* MgO (magnesium oxide), O-site N, N↑ − N↓ equivalent to 1 μB at q = +2 and 2 μB at q = +1: DD-r²SCAN (remark: one charge is never the lowest (negative U); one vibration describes it poorly; from an extrapolated curve; such values missed their lab check) HR factor, q = +2, starting at the q = +1 geometry 18
* ferroelectric orthorhombic HfO2, O self-interstitial, total spin moment of 0 μB in the +2 charge state and 1 μB in the +1 charge state, with a metastable structure in the +2 charge state: HSE06 (remark: one charge is never the lowest (negative U); one vibration describes it poorly; from an extrapolated curve; such values missed their lab check) HR factor, q = +2, starting at the q = +1 geometry 27
* α-quartz SiO2 (P3221), C on Si's site next to Ge on Si's site, net spin 0 μB at charge 0 and 1 μB at charge -1: r2SCAN (remark: one charge is never the lowest (negative U); one vibration describes it poorly; such values missed their lab check) HR factor, q = 0, starting at the q = -1 geometry 85, effective phonon energy at charge 0, 0/-1 configuration coordinate 27 meV, effective phonon energy at charge -1, 0/-1 configuration coordinate 30 meV, luminescence band width at 0 K for capture of a hole by the defect with charge -1 0.67 eV
* alpha-BeO, O-site F, total spin moment of 1 μB in the -2 charge state and 0 μB in the -3 charge state, with a metastable structure in the -2 charge state: HSE06 (remark: it has rearranged away from the named sites; one charge is never the lowest (negative U); one vibration describes it poorly; such values missed their lab check) HR factor, q = -2, starting at the q = -3 geometry 43, effective phonon energy at charge -2, -2/-3 configuration coordinate 48 meV, HR factor, q = -3, starting at the q = -2 geometry 37, effective phonon energy at charge -3, -2/-3 configuration coordinate 48 meV, luminescence band width at 0 K for capture of a hole by the defect with charge -3 0.64 eV
* monoclinic Ga2O3, Ga-site Au, Ga site, CN = 6 (O), d_avg = 2.00 Å, M = 1 μB (q = -1), 0 μB (q = -2): r2SCAN (remark: it has rearranged away from the named sites; one vibration describes it poorly; such values missed their lab check) HR factor, q = -1, starting at the q = -2 geometry 100, effective phonon energy at charge -1, -1/-2 configuration coordinate 12 meV, effective phonon energy at charge -2, -1/-2 configuration coordinate 13 meV
* AlN (aluminum nitride), Al-site Zn next to the H interstitial, total spin moment of 0 μB in the 0 charge state and 1 μB in the -1 charge state, with a metastable structure in the 0 charge state: r2SCAN (remark: one charge is never the lowest (negative U); one vibration describes it poorly; such values missed their lab check) HR factor, q = 0, starting at the q = -1 geometry 67, effective phonon energy at charge 0, 0/-1 configuration coordinate 57 meV, effective phonon energy at charge -1, 0/-1 configuration coordinate 48 meV
* 4H-SiC, Si-site Al next to the F interstitial, at a hexagonal (h) Si lattice site, total spin moment 0 μB in the 0 charge state and 1 μB in the -1 charge state, a metastable rather than ground state in the 0 charge state: HSE06 (remark: one charge is never the lowest (negative U); one vibration describes it poorly; from an extrapolated curve; such values missed their lab check) HR factor, q = -1, starting at the q = 0 geometry 97
* β-Si3N4, Si-site C next to Si-site Ti, total spin moment of 1 μB in the -1 charge state and 0 μB in the -2 charge state, with a metastable structure in the -1 charge state: HISS (remark: the spin is unsure; a lower electronic state was found; one vibration describes it poorly; such values missed their lab check) HR factor, q = -1, starting at the q = -2 geometry 26, effective phonon energy at charge -1, -1/-2 configuration coordinate 87 meV, HR factor, q = -2, starting at the q = -1 geometry 37, effective phonon energy at charge -2, -1/-2 configuration coordinate 62 meV, luminescence band width at 0 K for capture of a hole by the defect with charge -2 0.61 eV
* baddeleyite (ZrO2), O-site C, O site with Zr coordination number 4 and average bond distance 2.21 Å, supercell moment 0 μB for charge 0, 1 μB for charge -1, metastable atomic arrangement for charge 0: r2SCAN (remark: one charge is never the lowest (negative U); a lower electronic state was found; one vibration describes it poorly; such values missed their lab check) HR factor, q = 0, starting at the q = -1 geometry 26, effective phonon energy at charge 0, 0/-1 configuration coordinate 43 meV, effective phonon energy at charge -1, 0/-1 configuration coordinate 38 meV
* wurtzite ZnO (P63mc), P on O's site, net spin 0 μB at charge +3 and 1 μB at charge +2, in a metastable form at charge +3: HSE06 (remark: the same atoms are lower as another defect; a lower electronic state was found; it has rearranged away from the named sites; one charge is never the lowest (negative U); one vibration describes it poorly; such values missed their lab check) HR factor, q = +3, starting at the q = +2 geometry 58, effective phonon energy at charge +3, +3/+2 configuration coordinate 42 meV, effective phonon energy at charge +2, +3/+2 configuration coordinate 27 meV
* zinc-blende GaAs (F-43m), Be on Ga's site next to a vacancy of As, net spin 1 μB at charge -1 and 0 μB at charge -2: HISS (remark: one charge is never the lowest (negative U); the pair isn't bound at some charges; one vibration describes it poorly; such values missed their lab check) HR factor, q = -1, starting at the q = -2 geometry 54, effective phonon energy at charge -1, -1/-2 configuration coordinate 10 meV, HR factor, q = -2, starting at the q = -1 geometry 41, effective phonon energy at charge -2, -1/-2 configuration coordinate 14 meV, luminescence band width at 0 K for capture of a hole by the defect with charge -2 0.13 eV
* antiferrodistortive SrTiO3, Ti-site Cd, N↑ − N↓ equivalent to 0 μB at q = 0 and 1 μB at q = -1: HISS (remark: one charge is never the lowest (negative U); one vibration describes it poorly; depends on the cell's size; may include a distortion of the host itself; from an extrapolated curve; such values missed their lab check) HR factor, q = 0, starting at the q = -1 geometry 60, HR factor, q = -1, starting at the q = 0 geometry 150
* ZnSe (zinc selenide), Se monovacancy, N↑ − N↓ equivalent to 0 μB at q = +2 and 1 μB at q = +1: DD-r²SCAN (remark: one charge is never the lowest (negative U); one vibration describes it poorly; such values missed their lab check) HR factor, q = +2, starting at the q = +1 geometry 97, effective phonon energy at charge +2, +2/+1 configuration coordinate 11 meV, effective phonon energy at charge +1, +2/+1 configuration coordinate 11 meV, luminescence band width at 0 K for capture of a hole by the defect with charge +1 0.28 eV
* ZnTe (zinc telluride), Zn-site Sb, N↑ − N↓ equivalent to 1 μB at q = 0 and 0 μB at q = -1: DD-r²SCAN (remark: one vibration describes it poorly; such values missed their lab check) HR factor, q = 0, starting at the q = -1 geometry 52, effective phonon energy at charge 0, 0/-1 configuration coordinate 14 meV, HR factor, q = -1, starting at the q = 0 geometry 36, effective phonon energy at charge -1, 0/-1 configuration coordinate 13 meV, emission linewidth at 0 K for electron capture by the 0 charge state 0.08 eV, luminescence band width at 0 K for capture of a hole by the defect with charge -1 0.11 eV
* InGaZnO4 (indium gallium zinc oxide) (P2/m), In-site Hf next to the F interstitial, cation-ordered structure, In site coordinated by 6 O, average distance 2.19 Å, total magnetic moment 1 μB for q = +1 and 0 μB for q = 0, metastable configuration for q = +1: HISS (remark: one vibration describes it poorly; such values missed their lab check) HR factor, q = +1, starting at the q = 0 geometry 62, effective phonon energy at charge +1, +1/0 configuration coordinate 18 meV, HR factor, q = 0, starting at the q = +1 geometry 80, effective phonon energy at charge 0, +1/0 configuration coordinate 29 meV, emission linewidth at 0 K for electron capture by the +1 charge state 0.44 eV